DFT results

When an O atom (neighbours Zn at 1.98 Å (which has 4 O), Zn at 2.00 Å (4 O), In at 2.17 Å (6 O), In at 2.22 Å (5 O); 2.65 Å from the defect) at interstitial H (charge -1; as H on metal; nearest metals In at 1.8 Å, Ga at 2.2 Å, Ga at 2.7 Å, Zn at 3.1 Å and In at 3.1 Å) in amorphous In-Ga-Zn-O (In:Ga:Zn = 1:2:1) is calculated with r²SCAN ΔSCF (remark: not checked against measurements; a learned potential made the glass; usually not the lowest form at this charge; without the cell's charged background, about 0.2 eV higher per unit of positive charge), the core-electron binding energy shift ΔCEBE of O 1s from the O mean in the defect-free film is -0.51 eV.
When an O atom (neighbours Ga at 1.78 Å (which has 4 O), Ga at 1.79 Å (3 O); 2.83 Å from the defect) at interstitial H (charge -1; as H on metal; nearest metals Ga at 1.6 Å, Ga at 3.3 Å, Zn at 3.5 Å, Zn at 3.5 Å and Ga at 3.6 Å) in InGaZnO4 (amorphous, low density, 4.75 g/cm³) is calculated with HSE06 ΔSCF on r²SCAN geometries (remark: not checked against measurements; a learned potential made the glass; usually not the lowest form at this charge; includes a lasting rearrangement of the glass; without the cell's charged background, about 0.2 eV higher per unit of positive charge), the core-electron binding energy shift ΔCEBE of O 1s from the O mean in the defect-free film is -1.23 eV.
We ran r²SCAN ΔSCF on an O atom (neighbours Ga at 1.87 Å (which has 4 O), Zn at 1.97 Å (4 O), In at 2.13 Å (5 O)) in amorphous In-Ga-Zn-O (In:Ga:Zn = 3:1:2) (no defects, quench #5) (remark: not checked against measurements; a learned potential made the glass) and found that its core-electron binding energy shift ΔCEBE of O 1s from the O mean in the defect-free film is -0.14 eV.
We ran r²SCAN ΔSCF on a defect pair of Si-site Mg and O-site F (MgSi–FO) in α-quartz SiO2 (charge -1, atom: O with 1 Si at 1.56 Å and 1 Mg at 1.86 Å, 1.9 Å from the defect) (remark: such values missed their lab check) and found that its O 1s core-level shift relative to the perfect crystal is -3.29 eV, its initial-state component of the oxygen 1s XPS chemical shift, referenced to the defect-free host is -3.06 eV and its core-hole screening component of the oxygen 1s XPS chemical shift vs. the defect-free crystal is -0.23 eV.
We ran HSE06 ΔSCF on r²SCAN geometries on a defect pair of an O-site vacancy and Hf-site Al (VO–AlHf) in monoclinic HfO2 (charge +1, on the O site with 3 Hf at 2.04 to 2.14 Å, atom: O with 1 Al at 1.91 Å and 2 Hf at 2.04 to 2.07 Å, 1.9 Å from the defect) (remark: such values missed their lab check) and found that its O 1s core-level shift relative to the same site in the perfect crystal is 0.34 eV and its O 1s core-level binding energy shift relative to the average over O sites in the perfect crystal is 0.08 eV.
We ran LAK ΔSCF on r²SCAN geometries on an O atom (neighbours Zn at 1.92 Å (which has 3 O), In at 2.10 Å (5 O), In at 2.12 Å (6 O); 2.68 Å from the defect) at interstitial H (charge -1; as H on metal; nearest metals Zn at 1.7 Å, Zn at 1.7 Å, In at 2.5 Å, Ga at 3.0 Å and Zn at 3.2 Å) in amorphous In-Ga-Zn oxide (In:Ga:Zn = 2:1:1) (remark: not checked against measurements; a learned potential made the glass; usually not the lowest form at this charge; without the cell's charged background, about 0.2 eV higher per unit of positive charge) and found that its core-electron binding energy shift ΔCEBE of O 1s from the O mean in the defect-free film is -0.68 eV.
When an O atom (bonded to 2 Al and 2 Ru of the surface) of reacted NO (split into N (on Al and Ru) and O (on Al and Ru)) on bare RuAl(110) (coverage 1.00 per nm²) is calculated with RPBE ΔSCF on r²SCAN+rVV10 geometries (remark: not checked against measurements; other products may be lower), the O 1s BE shift from O with 2 bonded H neighbors in H2O vapor (WF of the adsorbate-free surface added) is -5.71 eV.
When the O atom (of those within 4 Å) whose 1s level changes most at an O vacancy (charge +2) in amorphous In-Ga-Zn-O (In:Ga:Zn = 5:1:6) is calculated with r²SCAN ΔSCF (remark: not checked against measurements; a learned potential made the glass; without the cell's charged background, about 0.2 eV higher per unit of positive charge; some sites aren't minima in HSE06; some sites include a lasting rearrangement of the glass), the O 1s XPS binding-energy shift from the element's mean in the defect-free film (16-site average) is 0.25 eV, the lowest O 1s core-level shift among 16 sites, relative to the mean O 1s binding energy of the defect-free film is -0.91 eV and the O 1s chemical shift with respect to the average O 1s binding energy in the defect-free film, highest of 16 sites is 1.28 eV.
When an O atom (bonded to 2 Si at 1.61 to 1.64 Å with an angle of 147°; 2.6 Å into the amorphous SiO2 from the Si/SiO2 interface at the channel's lower face) in a stack of Hf0.5Zr0.5O2/SiO2/(001) Si heterostructure is calculated with r²SCAN ΔSCF on HSE06 geometries (remark: atoms' shifts narrowly missed their lab check; one small model of the interface), the O 1s BE shift (vs. mean line inside the a-SiO2 on top of the channel) is -0.02 eV.
We ran HSE06 ΔSCF on r²SCAN geometries on an O atom (of a hydroxyl; neighbours Zn at 2.03 Å (which has 4 O), In at 2.16 Å (5 O), In at 2.41 Å (6 O); H at 1.019 Å; 1.02 Å from the defect) at interstitial H (charge +1; as a hydroxyl; nearest metals Zn at 2.4 Å, Zn at 2.4 Å, In at 2.7 Å, In at 2.8 Å and In at 2.8 Å) in amorphous In-Ga-Zn-O (In:Ga:Zn = 2:1:3) (remark: a learned potential made the glass; without the cell's charged background, about 0.2 eV higher per unit of positive charge) and found that its core-electron binding energy shift ΔCEBE of O 1s from the O mean in the defect-free film is 0.89 eV.
We ran RPBE ΔSCF on r²SCAN+rVV10 geometries on an O atom (in C5CrO5; bonded to C; one of 5 alike) of reacted Cr(CO)6 (split into C5CrO5 (on Cu) and CO (on Cu)) on pristine copper (111) substrate (coverage 1.14 × 10¹⁴ cm⁻²) (remark: not checked against measurements; other products may be lower) and found that its chemical shift of the oxygen 1s binding energy relative to oxygen bonded to carbon in Cr(CO)6 vapour, corrected by adding the work function of the adsorbate-free surface is -2.93 eV.
When an O atom (bonded to 2 Si at 1.63 to 1.67 Å with an angle of 135°; 2.4 Å from the defect's centre; 0.4 Å into the Si from the interface) at an O vacancy (charge 0; 1.4 Å into the amorphous SiO2 from the interface) in a stack of SiO2 film on the Si(001) substrate is calculated with PBEsol ΔSCF on HSE06 geometries (remark: atoms' shifts narrowly missed their lab check; one small model of the interface; includes this model's interface dipole), the O 1s binding energy shift relative to the average inside the defect-free amorphous SiO2 is -1.43 eV, the initial-state O 1s CLS vs. the mean line of the defect-free a-SiO2 interior is 0.03 eV and the core-hole relaxation contribution to the O 1s chemical shift vs. the defect-free a-SiO2 interior average is -1.46 eV.
When a hydroxyl's O at interstitial H (charge -1; with two electrons trapped on metals) in amorphous In-Ga-Zn-O (In:Ga:Zn = 1:1:2) is calculated with r²SCAN ΔSCF (remark: a learned potential made the glass; without the cell's charged background, about 0.2 eV higher per unit of positive charge; some sites may ionize in a larger cell; some sites aren't minima in HSE06; most sites include a lasting rearrangement of the glass; most sites are probably less stable than at charge +1), the O 1s XPS binding-energy shift from the element's mean in the defect-free film (21-site average) is 1.13 eV, the lowest O 1s core-level shift among 21 sites, relative to the mean O 1s binding energy of the defect-free film is 0.34 eV, the O 1s chemical shift with respect to the average O 1s binding energy in the defect-free film, highest of 21 sites is 1.87 eV, the mean shift in O 1s core-electron binding energy (ΔCEBE) across the 4 sites whose first coordination shell is 1 In, 1 Ga and 1 Zn, measured from the O average in the defect-free film is 1.16 eV and the mean core-level binding-energy shift ΔE_B of O 1s (9 sites bonded to 1 In and 2 Zn, zero at the O average of the defect-free film) is 1.04 eV.
When O-site Cl (ClO) in bixbyite In2O3 (space group Ia-3) (charge +1, atom: O with 4 In at 2.08 to 2.24 Å, 4.3 Å from the defect) is calculated with r²SCAN ΔSCF (remark: such values missed their lab check), the O 1s core-level shift relative to the perfect crystal is 0.63 eV, the initial-state component of the oxygen 1s XPS chemical shift, referenced to the defect-free host is 0.57 eV and the core-hole screening component of the oxygen 1s XPS chemical shift vs. the defect-free crystal is 0.06 eV.
We ran HSE06 ΔSCF on r²SCAN geometries on C at an interstitial site (C_i) in monoclinic Ga2O3 (charge +4, atom: O with 1 C at 1.29 Å and 1 Ga at 2.14 Å, 1.3 Å from the defect) (remark: such values missed their lab check) and found that its O 1s core-level shift relative to the same site in the perfect crystal is 4.30 eV and its O 1s core-level binding energy shift relative to the average over O sites in the perfect crystal is 4.07 eV.
We ran LAK ΔSCF on r²SCAN geometries on an O atom (bonded to 2 W at 2.08 to 2.29 Å and 2 Hf at 2.08 to 2.32 Å; 1.7 Å into the monoclinic HfO2(010) from the electrode's outer plane) in a stack of monoclinic HfO2(010) between W(110) electrodes (remark: atoms' shifts narrowly missed their lab check; one small model of the interface; the shift's zero is unsure by a few tenths of an eV) and found that its O 1s CLS vs. mean BE in m-HfO2(010) at 3–5.5 Å from the metal is -0.39 eV.
We ran LAK ΔSCF on r²SCAN geometries on an O atom (neighbours Zn at 1.98 Å (which has 4 O), In at 2.15 Å (6 O), In at 2.20 Å (6 O); 2.67 Å from the defect) at interstitial H (charge -1; as H on metal; nearest metals Zn at 1.7 Å, In at 1.8 Å, Zn at 2.6 Å, Zn at 3.1 Å and Ga at 3.2 Å) in amorphous In-Ga-Zn-O (In:Ga:Zn = 5:1:3) (remark: not checked against measurements; a learned potential made the glass; usually not the lowest form at this charge; without the cell's charged background, about 0.2 eV higher per unit of positive charge) and found that its core-electron binding energy shift ΔCEBE of O 1s from the O mean in the defect-free film is -0.69 eV.
When an O atom (bonded to 1 Hf at 2.03 Å and 3 Ti at 2.12 to 2.15 Å; 3.1 Å from the defect's centre; 1.2 Å outside the electrode's outer plane that the polarization points towards) at Al on Hf's site (3.1 Å into the orthorhombic Hf0.5Zr0.5O2 from the electrode's outer plane that the polarization points towards) in a stack of TiN(111)/orthorhombic Hf0.5Zr0.5O2/TiN(111) stack with 5.6 additional O atoms per nm² is calculated with r²SCAN ΔSCF (remark: atoms' shifts narrowly missed their lab check; one small model of the interface; the oxide has a head-to-head domain wall; the shift's zero is unsure by a few tenths of an eV), the core-level O 1s binding-energy shift (relative to the mean line 3 to 5.5 Å from the metal in the orthorhombic Hf0.5Zr0.5O2 without the defect) is -0.35 eV.
When an O atom (neighbours Zn at 1.95 Å (which has 4 O), Zn at 2.00 Å (4 O), Zn at 2.02 Å (4 O), Zn at 2.12 Å (3 O); 3.7 Å from the defect) at an O vacancy (charge 0; the missing O was bonded to 2 In and 2 Zn; nearest metals In at 1.4 Å, Zn at 2.1 Å, In at 2.7 Å, Zn at 3.2 Å and Zn at 3.3 Å) in non-crystalline In-Zn oxide of metal composition In:Zn = 1:3 is calculated with r²SCAN ΔSCF (remark: not checked against measurements; a learned potential made the glass; includes a lasting rearrangement of the glass), the core-electron binding energy shift ΔCEBE of O 1s from the O mean in the defect-free film is 0.15 eV.
We ran HSE06 ΔSCF on r²SCAN geometries on an O atom (neighbours Ga at 1.83 Å (which has 4 O), Zn at 1.93 Å (3 O), In at 2.16 Å (6 O); 3.09 Å from the defect) at an O vacancy holding one H (charge -1; as H on metal; the missing O was bonded to 2 In, 1 Ga and 1 Zn; nearest metals Zn at 1.9 Å, In at 2.0 Å, In at 2.5 Å, Ga at 2.6 Å and Zn at 3.2 Å) in amorphous In-Ga-Zn-O (In:Ga:Zn = 2:1:2) (remark: not checked against measurements; a learned potential made the glass; metals trap two of the electrons, and in HSE06 such forms are almost never as stable as charge +1; without the cell's charged background, about 0.2 eV higher per unit of positive charge) and found that its core-electron binding energy shift ΔCEBE of O 1s from the O mean in the defect-free film is 0.04 eV.